Simulation summary

compound & case & functional & remark & piezoelectric charge constant d33,f of a clamped film, perpendicular to the film plane [pm/V] \\
\hline
wurtzite GaN with 8.33% Sc on the cation sublattice & (0001) layer biaxially strained by -3%, one quasi-random Ga44Sc4N48 structure, one polar domain & LDA & the same calculation in r2SCAN+rVV10 missed its lab check & 1.24 \\